DFT results

r²SCAN+SOC run on orthorhombic Rh2Mo (space group Cmcm), neutral antisite Rh on the Mo sublattice (RhMo), 36-atom supercell finished: DOS within ~0.4 eV of EF = 0.757 states/eV per atom
HSEsol run on rhombohedral TaHf3Sc4N8 (space group R-3m), Mo at the Hf position (MoHf), 1 of 6 replaced finished: DOS within ~0.4 eV of EF = 0.212 states/eV per atom
HSE06+D3(BJ) run on monoclinic Y2OBr2 (space group C2/m), two-dimensional crystal, layer count 1 finished: calculated electronic band gap = 0.5 eV
HSE06 hybrid DFT run on AgIn5S4Se4 (space group P-42m), Zr substituting for In (next to 2 S and 2 Se), 1 in 10 (remark: doubtful: a missing or small moment may come from starting with too little spin, or none) finished: calculated largest gap near EF = 1.083 eV
GGA-PBEsol run on hexagonal MgCN2 (space group P63/mmc), Sb at the Mg position (SbMg), 1 of 18 replaced finished: ΔE_sub = 6.0 eV
GGA-PBEsol run on tetragonal Co2RhSc3 (space group P4/mmm), (101) surface plane, 8.9 Å slab finished: largest atomic spin magnetic moment = 0.679 μ_B
MS0 run on AuPS2, neutral antisite S on the P sublattice (SP) in a sheet, 32-atom cell, chemical potentials of the pure elements (remark: doubtful: it includes the strain energy of another functional's geometry) finished: formation enthalpy = 2.3 eV
GGA-PBEsol run on orthorhombic RuY3O7 (space group C2221), Rh at the Ru position (RhRu), 1 of 4 replaced (remark: not the ground state; doubtful: the cells may be in different spin or electronic states, so their differences needn't come from the stated change) finished: ΔE_sub = 1.1 eV
MS-PBEl run on mitrofanovite Pt3Te4, Li at the Pt position (LiPt) (next to 3 Pt and 3 Te), 1 of 12 replaced (remark: doubtful: it includes the strain energy of another functional's geometry) finished: ΔE_sub = 0.8 eV
GAM run on monoclinic Al4GaIn3As8 (space group Pm), neutral vacancy on the Al sublattice (VAl) (site 1 of 4), 32-atom cell, chemical potentials of the pure elements (remark: doubtful: it includes the strain energy of another functional's geometry) finished: formation enthalpy = 2.1 eV
GGA-PBEsol run on tetragonal Zn2RhY3 (space group P4/mmm), neutral antisite Zn on the Y sublattice (ZnY) (14-fold site), 24-atom supercell finished: DOS within ~0.4 eV of EF = 0.695 states/eV per atom
r2SCAN meta-GGA run on tetragonal Pd4Pt5Ru (space group P4/mmm), (110) surface plane, 3.9 Å slab finished: average nearest-neighbor distance = 2.634 Å, vertical distance between the film's topmost and bottommost nuclei = 2.057 Å, shortest nearest-neighbor distance = 2.422 Å
r2SCAN meta-GGA run on monoclinic YLuO4 (space group Cm), (010) surface plane, 5.4 Å slab finished: ionization potential = 4.0 eV
GGA-PBEsol run on tetragonal MnSr2O3F (space group P4/nmm), (100) surface plane, 3.8 Å slab (remark: not the ground state) finished: largest atomic spin magnetic moment = 3.106 μ_B
r²SCAN+D3(BJ)-ATM run on tetragonal Zn2CdMg2Te5 (space group I-4m2), Sb at the Mg position (SbMg), 1 of 6 replaced finished: net spin magnetization integrated over the cell = 1 μ_B, largest atomic spin magnetic moment = 0.364 μ_B
r2SCAN meta-GGA run on CaMg2CdTe2Se2 (space group I4/mmm) finished: formation energy = -1.2 eV per atom